Formula & Symmetry & Case & Functional & Remark & Result \\
\hline
Si0.5Ge0.5(100) with Si–OH and Ge–H on every dimer, alternating between the two sides of the row & - & etch step (*Ge)(*GeH)(*Si)Si(OH) + HF(g) → (*Ge)(*Si)SiF(OH) + *GeH2 (HF breaking the Si-Ge dimer bond), attack on the 2.46 Å bond of Si, initial distances to O, Si, Ge and Ge of 1.66, 2.36, 2.40 and 2.46 Å respectively, 1.22 nm² slab cell & HSE06-D3(BJ)//r2SCAN+rVV10 & not checked against measurements; one random arrangement of the alloy & adsorption energy ΔE_ads of the unreacted species (more negative = more strongly bound) -0.67 eV \\
reaction AlCpI2* → AlCpI* + I* on Al/Ir-terminated IrAl(110) & - & - & rev-vdW-DF2 & this method missed its lab check; an adsorbate's ring lies on the surface, and has nearly left its metal; no saddle was found on the path & barrier along the proposed path, relative to the adsorbed reactant 0.25 eV \\
reaction Ru(dmpd)2* → Ru(CH3C(CH)CHC(CH2)CH3)(dmpd)* + H* on Ru(0001) precovered with 7.5 O per nm² & - & 1.59 nm² cell, dmpd: 2,4-dimethylpentadienyl & harmonic transition-state theory on rev-vdW-DF2 & this method missed its lab check on clean surfaces' barriers; may be too fast, as any rise to the separated fragments isn't counted & base-10 logarithm of the forward reaction rate constant in s⁻¹ at 200 °C 12.3; base-10 logarithm of the forward reaction rate constant in s⁻¹ at 300 °C 12.5; base-10 logarithm of the forward reaction rate constant in s⁻¹ at 400 °C 12.7 \\
Mo2C & Pbcn & Fe on Mo's site, rich limits set by the pure elements or spontaneous vacancies, ignoring other compounds & DFT (r2SCAN) & not checked against measurements & heat of solution of bulk iron at the Mo-rich limit 0.90 eV; heat of solution of bulk iron at the C-rich limit 0.65 eV \\
Si(100)-2×1 slab with the dangling bond of every dimer atom saturated by one H & - & reaction Si-H* + BMe3 → Si-BMe2* + CH4 (ligand exchange on a hydrogen-ended surface), 1.18 nm² supercell & r2SCAN+rVV10 & - & zero-point energy correction to the activation barrier from the adsorbed state 0.07 eV; ZPE(TS) − ZPE(separated reactants) 0.09 eV; zero-point vibrational energy (ZPVE) correction to the adsorption energy prior to reaction 0.02 eV; change in zero-point energy from isolated reactants to isolated products 0.04 eV \\
amorphous In2O3 & - & In atom (bonded to 5 O at 2.07 to 2.28 Å), defect-free, quenched sample 6 & r2SCAN with semicore states & such values missed their lab check, which had only other elements; a learned potential made the glass & C_Q (e²qQ/h) of ¹¹⁵In -212 MHz \\
hydroxylated monoclinic ZrO2(001) surface (7.5 bridging OH/nm²) & - & C atom (in C4H13HfN2O; bonded to 3 H and N; one of 4 alike) of the adsorbed product of the step O-Hf(NMe2)3* + H2O → O-Hf(NMe2)2(OH)* + HNMe2 (earlier: Hf(NMe2)4 binds at O-H and loses NMe2 as HNMe2), areal coverage of 0.93 per square nanometer & HSE06 ΔSCF on r2SCAN+rVV10 geometries & not checked against measurements; the product may have lower forms & core-level C 1s binding-energy shift relative to C bonded to 3 H and N in gaseous Hf(NMe2)4, a mean over 8 such atoms -0.46 eV \\
wurtzite aluminum nitride & P63mc & Sb_N, overall spin moment 0 μB when the defect charge is +4, 1 μB when it is +3, metastable arrangement when it is +3 & DFT (r2SCAN) & one charge is never the lowest (negative U); the spin is unsure; a lower electronic state was found; an unsure charge correction; one charge would lose its carrier to a band; such values missed their lab check & emission linewidth at 0 K for electron capture by the +4 charge state 0.52 eV \\
gaseous InMe2(iPr) & - & name: isopropyldimethylindium & binary-encounter-Bethe (BEB) theory on G0W0 levels//ωB97X-D3(BJ) & this method missed its lab check & peak electron-impact total ionization cross section (TICS) 20.7 Å² \\
the asymmetric 48.9° grain boundary (1 -4 0)/(-10 -2 7) (Σ51) in fluorite PtAl2 & - & - & DFT (r2SCAN) & - & radius of the largest empty sphere, measured to the nearest nucleus 2.68 Å \\
a free-standing (101) film of 3 cation layers cut from monoclinic (P21/c) Hf0.5Zr0.5O2 & - & Hf and Zr in alternate planes, bare & r2SCAN+rVV10 & this method missed its lab check; the film left that phase as it relaxed, and what it became depends on the search & expansion (+) or contraction (−) of the 1–2 cation layer spacing relative to bulk (numbering starts at the face with the higher vacuum level) -33.4 %; expansion (+) or contraction (−) of the 2–3 cation layer spacing relative to bulk (numbering starts at the face with the higher vacuum level) -36.0 % \\
SnF4(001) & - & ligand transfer F* + Hacac → acac* + HF, which hands acac to a top Sn atom (originally bonded to 6 F), 1.65 nm² surface cell & r2SCAN+rVV10 & - & zero-point energy contribution to the adsorption energy prior to reaction 0.04 eV; zero-point vibrational energy correction to the overall reaction energy, separated reactants to separated products -0.09 eV \\
pristine Al(111) slab & - & band of the antisymmetric C-H stretch of CH3 bonded to C (4 modes per cell) at the reacting site after the step Ru(dmbd)(CO)3 → Ru(dmbd)(CO)2* + CO* (dmbd = 2,3-dimethylbutadiene), cell area 1.1 nm² & r2SCAN+rVV10 & such values missed their lab check in r2SCAN+rVV10; the product may have lower forms & intensity-weighted mean harmonic frequency 3085 cm-1; anharmonic wavenumber ν̃_anh (Morse approximation) 2956 cm-1; harmonic wavenumber with deuterium substituted for hydrogen 2283 cm-1 \\
amorphous Ga2O3 & - & O atom (bonded to 3 Ga at 1.83 to 1.90 Å), pristine, quenched model 6 & LAK on r2SCAN geometries & such values missed their lab check; a learned potential made the glass & ¹⁷O C_Q 4.60 MHz \\
single Mg adatom at a close-packed step on the Ta(110) surface & - & - & RPBE & the same calculation in r2SCAN+rVV10 missed its lab check on barriers & hopping activation energy on the upper side of the step, on the terrace 0.114 eV; hopping activation energy along the base of the step 0.137 eV; activation energy for hopping down over the step edge, starting at the upper edge 0.471 eV; additional step-edge barrier for hopping down, taken as descent saddle energy minus terrace saddle energy 0.437 eV \\
V_Ga near the interface of SiO2 on polar Al0.25Ga0.75N surfaces & - & Al0.25Ga0.75N side of interface 1 (metal face (0001), against SiO2), 5.8 Å deep, coordinated by 4 N & hybrid DFT (HSE06) & one site in one model; not converged with the cell's size; an unsure charge correction; this method missed its lab check & U_eff (q = -2) 0.45 eV \\
amorphous SiO2 surface carrying 4.1 × 10¹⁴ OH/cm² & - & loss peak (mostly the bend of OH bonded to Hf and Si) in the infrared difference spectrum (after less before, reacting groups only, field normal to the surface, 20 cm-1 line width) of the step O-H* + O-HfI3* → (O)2HfI2* + HI (earlier: HfI4 binds at O-H and loses I as HI), cell area 1.5 nm² & r2SCAN+rVV10 & such values missed their lab check in r2SCAN+rVV10; one small patch, and a learned potential made the glass; the product may have lower forms & harm. freq. 1226 cm-1 \\
gas-phase reaction HfCl3(OPh) → HfCl3 + OPh & - & - & a collision-limit estimate on PBE0-D3(BJ) & not checked against measurements & log10 of an upper bound on the high-pressure rate constant in s⁻¹ at 200 °C -28.1; log10 of an upper bound on the high-pressure rate constant in s⁻¹ at 300 °C -19.9; log10 of an upper bound on the high-pressure rate constant in s⁻¹ at 400 °C -14.1 \\
monoclinic hafnia & - & Li_i-Sr_Hf complex, overall spin moment 1 μB when the defect charge is 0, 0 μB when it is -1, metastable arrangement when it is -1 & DD-r2SCAN & one charge is never the lowest (negative U); such barriers missed their lab check, and real ones can be far lower & classical barrier for electron capture at charge state 0 (configuration-coordinate diagram) 1.69 eV \\
F at a subsurface interstitial site of Mo(100) & - & 1.3 × 10¹⁴ F atoms/cm², most stable position down to a depth of 2.15 Å & rev-vdW-DF2 & - & maximum atomic displacement d_max in the host 0.96 Å; host deformation energy 2.29 eV \\
O_i near the interfaces of the HfO2/SiO2/Si(001) stack & - & 0.1 Å into the amorphous SiO2 from interface 2, the first interface of SiO2 with HfO2, bonded to 1 Hf + 1 O + 1 Si at charge 0, bonded to 1 Hf + 1 Si at charge -2 & HISS & one site in one model; the defect moves or rebonds away from this site; its depth differs with its charge; the same calculation in HSE06 missed its lab check & U_eff (q = -1) -1.97 eV \\
P21/c monoclinic phase of Hf0.25Zr0.75O2 with Ba dopants at 6.25% of cation sites and charge-neutralizing O vacancies at 3.12% of sites & - & unstressed, disorder represented by a single Zr23Hf7Ba2O62 quasirandom cell & HSE06 on r2SCAN+rVV10 geometries & not checked against measurements & top of the occupied states relative to that of the polar Pca2_1 phase, anion-aligned -0.04 eV; CBM relative to the polar Pca21 phase's CBM, anion-aligned 0.02 eV \\
Co substituting for W next to O substituting for Se in free-standing single-layer 2H-WSe2 & - & - & hybrid DFT (HSE06) & such values missed their lab check & (+/0) thermodynamic transition level above the valence band edge 0.17 eV; (+/0) thermodynamic transition level below the conduction band edge 1.90 eV; vacuum-referenced (+1/0) charge transition level -5.30 eV; (0/-) thermodynamic transition level above the valence band edge 1.17 eV; (0/-) thermodynamic transition level below the conduction band edge 0.91 eV; vacuum-referenced (0/-1) charge transition level -4.31 eV \\
Al8SbAs7 & F-43m & C on Al's site, an ordered alloy, on the 16e site with 3 As + 1 Sb neighbours at a mean 2.49 Å & hybrid DFT (HSE06) & this method missed its lab check & highest stable charge q 1 e \\